First-principles data

crystal & symmetry & case & theory & remark & result \\
\hline
VPd2Ag (110) & No. 123 & 9.8 Å thick film & rVV10 & - & theoretical band gap 0.00 eV \\
InGeTe3 & No. 11 & - & vdW-DF3-opt1 & - & density of states within about 0.2 eV of the Fermi level 0.450 states/eV per atom \\
La5PdCu2 & No. 69 & - & HISS & - & density of states within about 0.4 eV of the Fermi level 0.966 states/eV per atom \\
La2ScAlO6 & No. 146 & neutral aluminum self-interstitial (Al_i), 30-atom supercell & mTASK & - & net spin moment of the cell 1 μB; largest spin moment on one atom 0.260 μB \\
PtAu2Cu3 & No. 12 & neutral platinum-on-gold antisite defect (Pt_Au) (site 2 of 3), 36-atom supercell, elemental reference states & r2SCAN-L & doubtful: it includes the strain energy of another functional's geometry & formation energy -0.35 eV \\
CsB2TaO6 & No. 31 & hafnium-on-tantalum substitution (Hf_Ta), 1 in every 4 substituted & HSE06 & - & theoretical widest gap near the Fermi level 3.407 eV; theoretical gap between filled and empty levels 2.041 eV; net spin moment of the cell 1 μB; largest spin moment on one atom 0.815 μB \\
MnCuGa (11-20) & No. 187 & 10.2 Å thick film & PBEsol & - & net magnetic moment 1.05 μB per atom \\
V7Pd & No. 229 & - & HSE06 & doubtful: the average over energy may be far from the value at the Fermi level itself, and can even change the other way & density of states within about 0.4 eV of the Fermi level 0.854 states/eV per atom \\
Zr3Hf3Ge2P & P-62m & - & LAK & doubtful: it includes the strain energy of another functional's geometry & formation energy -0.86 eV per atom \\
SrAuBi (110) & No. 216 & 10.0 Å thick film & PBEsol & - & surface energy 0.64 J/m² \\
Rb3MnH5 & No. 140 & neutral manganese vacancy (V_Mn), 36-atom supercell & DD-RSH-CAM & not the ground state; doubtful: the cell, or its vacuum, may be too small for this result & theoretical widest gap near the Fermi level 4.319 eV; theoretical gap between filled and empty levels 4.319 eV \\
AuCuSn2 & No. 1 & gallium-on-tin substitution (Ga_Sn) (site 3 of 6), 1 in every 12 substituted & PET-MAD-S 1.6 (machine-learned potential) & doubtful & substitution energy -0.04 eV \\
Ti2Mo3Si3 & No. 72 & - & r2SCAN & - & volume 14.5 Å³ per atom \\
ordered ZnSe0.75Te0.25 & No. 38 & neutral zinc-on-tellurium antisite defect (Zn_Te), 32-atom supercell, elemental reference states & LDA & doubtful: it includes the strain energy of another functional's geometry & formation energy 3.86 eV \\
CaAg3In & I4mm & (100) surface, 10.3 Å film & PBEsol & - & density of states within about 0.2 eV of the Fermi level 0.487 states/eV per atom \\
In8Se (110) & No. 139 & 16.0 Å thick film & vdW-DF3-opt2 & - & work function 3.91 eV \\
ScRhCoSi2 & No. 119 & - & r2SCAN & - & lattice constant a 3.861 Å; lattice constant c 9.710 Å \\
ordered MgS0.25Te0.75 & No. 31 & arsenic-on-sulfur substitution (As_S), 1 in every 4 substituted & r2SCAN & - & lattice constant a 8.952 Å; lattice constant b 7.712 Å; lattice constant c 7.183 Å; mean distance from the doped site to its 4 nearest neighbours 2.609 Å; change in volume per atom 1.145 % \\
Ti2GaGe3 (110) & No. 38 & 7.7 Å thick film & r2SCAN & - & work function 4.34 eV \\
NaMn3O6 (010) & No. 12 & 12.6 Å thick film & LDA+U & - & net magnetic moment 1.00 μB per atom \\
Sc2CuGa2 & P4/mbm & neutral Ga-on-Sc antisite, 30-atom cell & r2SCAN & - & mean outward shift of the defect site's first shell of neighbours 0.011 Å; largest shift of a host atom 0.132 Å \\
Sr2Sn & - & (001) slab, thickness of about 10 Å, with substitution of the outermost Sr by Eu & HSE06 & - & net magnetic moment 1.17 μB per atom \\
ordered Mg0.5Cd0.25Hg0.25Te (11-20) & No. 156 & 9.2 Å thick film & SOGGA & - & theoretical band gap 1.61 eV \\
Mg3HfTiMnN6 & No. 5 & - & PBEsol+DMFT & - & largest lasting moment of a d shell in the paramagnet 3.013 μB; largest instantaneous moment of a d shell 3.253 μB \\
LaPd4Ge2 (001) & No. 136 & 5.9 Å thick film & r2SCAN & - & density of states within about 0.2 eV of the Fermi level 0.786 states/eV per atom \\
CdZnSe2 & I-42d & S substituting for Se, 1 in 16 & r2SCAN & - & substitution energy -0.17 eV \\
Cu4Al2InGaO8 & C2/m & - & r2SCAN+D3(BJ) & - & mean electron effective mass 0.57 electron masses \\
Sn2Si5 & C2/m & - & r2SCAN+rVV10 & - & theoretical band gap 0.23 eV \\
MnP-type zirconium monotelluride (110) & - & 10.0 Å thick film & WC & - & work function 3.91 eV \\
ZrTiIr & C2/m & Y substituting for Zr, 1 in 12 & r2SCAN & - & lattice constant a 8.994 Å; lattice constant b 5.394 Å; lattice constant c 5.528 Å; mean distance from the doped site to its 16 nearest neighbours 3.180 Å; change in volume per atom 0.730 % \\
Ga5AlN3Sb3 & No. 8 & - & r2SCAN & - & formation energy -0.14 eV per atom \\
La2MnNiO6 (010) & No. 14 & 10.8 Å thick film & SevenNet-0 (machine-learned potential) & - & surface energy 1.04 J/m² \\